[DFT (LDA)] cubic Mg₃GaN (space group Pm3̄m): density of states within about 0.2 eV of the Fermi level = 0.302 states/eV per atom, shear modulus (Hill average) = 57.92 GPa, Young's modulus (Hill average) = 139.8 GPa, elastic constant C11 = 143.5 GPa, elastic constant C12 = 47.56 GPa, elastic constant C44 = 65.71 GPa
[DFT-PBEsol] orthorhombic Ti₂Rh₂Co₃Ni (space group Fmmm), [001] axis strained uniaxially by +2.4%: density of states within about 0.2 eV of the Fermi level = 1.157 states/eV per atom, energy relative to the unstrained cell = 5.054 meV/atom, uniaxial stress, positive in tension = 5.464 GPa
[BEEF-vdW] rhombohedral W₂Nb₅ (space group R3̄m), same cell size and shape as Ta₂Nb₅: density of states within about 0.2 eV of the Fermi level = 1.200 states/eV per atom
[rSCAN] orthorhombic ordered W₀.₅Mo₀.₅Rh (space group Pmm2): density of states within about 0.2 eV of the Fermi level = 0.740 states/eV per atom
[DFT-HSE06] cubic TaSn (space group P2₁3): density of states within about 0.2 eV of the Fermi level = 0.299 states/eV per atom
[DFT-r2SCAN] orthorhombic Ba₂AlSi₃ (space group Imm2): density of states within about 0.2 eV of the Fermi level = 0.483 states/eV per atom, Drude plasma energy (mean over directions) = 3.209 eV, resistivity times mean free path, ρλ (mean over directions) = 22.60 10⁻¹⁶ Ω m²
[DFT-PBEsol] tetragonal YScTa (space group I4mm): density of states within about 0.2 eV of the Fermi level = 1.181 states/eV per atom, mean Fermi velocity = 2.712 10⁵ m/s, shear modulus (Hill average) = 29.39 GPa, Young's modulus (Hill average) = 77.15 GPa, elastic constant C11 = 142.8 GPa, elastic constant C12 = 16.78 GPa
[DFT-HSE06] B2 IrAl (space group Pm3̄m), ε_biax = +2.25% in the (110) plane: density of states within about 0.2 eV of the Fermi level = 0.176 states/eV per atom, mean Fermi velocity = 4.178 10⁵ m/s, energy relative to the unstrained cell = 19.27 meV/atom, mean in-plane stress, positive in tension = 9.757 GPa
[MS-B86bl] NbCu3 (space group I4/mmm): density of states within about 0.2 eV of the Fermi level = 0.375 states/eV per atom, mean Fermi velocity = 4.131 10⁵ m/s
[TM] CrSi2-type tantalum digermanide, at 5 gigapascals: density of states within about 0.2 eV of the Fermi level = 0.369 states/eV per atom
[SCAN] hexagonal NbAu₂ (space group P6/mmm): density of states within about 0.2 eV of the Fermi level = 0.290 states/eV per atom, mean Fermi velocity = 6.663 10⁵ m/s
[DFT-r2SCAN] tetragonal ZrVZn (space group P4/nmm), at 2.5 gigapascals: density of states within about 0.2 eV of the Fermi level = 0.936 states/eV per atom
[rev-vdW-DF2] cubic HfSi₇ (space group Fm3̄m): density of states within about 0.2 eV of the Fermi level = 0.400 states/eV per atom
[DFT-r2SCAN] trigonal Cu₂TiP₂ (space group P3̄m1), same cell size and shape as Cu₂HfP₂: density of states within about 0.2 eV of the Fermi level = 0.206 states/eV per atom
[DFT-PBEsol] Mo2IrNi (space group P4/mmm): density of states within about 0.2 eV of the Fermi level = 0.730 states/eV per atom, mean Fermi velocity = 4.040 10⁵ m/s, shear modulus (Hill average) = 143.7 GPa, Young's modulus (Hill average) = 371.6 GPa, elastic constant C11 = 401.3 GPa, elastic constant C12 = 262.1 GPa
[DFT-PBEsol] trigonal Pb₂HgSTe₂ (space group P3̄m1): density of states within about 0.2 eV of the Fermi level = 0.159 states/eV per atom